Calculated properties

| crystal | symmetry | theory | remark | mean hole mass [mₑ] |
|---|---|---|---|---|
| MgAl₂Te₂S₂ | R-3m | r2SCAN+rVV10, averaged at 300 K | - | 0.87 |
| orthorhombic calcium hafnate | - | r2SCAN, averaged at 300 K, over all directions | - | 1.47 |
| Bi₃B₅O₁₂ | Pnma | r2SCAN, averaged at 300 K, over all directions | - | 3.16 |
| AgMg₂InS₄ | Pmn2₁ | r2SCAN+rVV10, averaged at 300 K | - | 1.64 |
| Pb2MgO5 | Cmcm | r2SCAN, averaged at 300 K, over all directions | - | 1.56 |
| TiSn₂O₄ | P4₂/mbc | r2SCAN+rVV10, averaged at 300 K | - | 1.14 |
| InAlO3 | P63/mmc | r2SCAN+rVV10, averaged at 300 K | - | 2.00 |
| La₃InTe₆ | Pnnm | r2SCAN+rVV10, averaged at 300 K | - | 0.92 |
| Rb3TeSe2 | P-62m | r2SCAN+rVV10, without spin-orbit coupling, averaged at 300 K, over all directions | - | 1.75 |
| Mg₂Sn₂As₃P | C2 | r2SCAN, averaged at 300 K, over all directions | - | 0.51 |
| SrWN₃ | P1 | r2SCAN, averaged at 300 K, over all directions | - | 1.75 |
| Ba₂TiOF₆ | C2/m | r2SCAN+U+rVV10, without spin-orbit coupling, averaged at 300 K, over all directions | or more | 50.00 |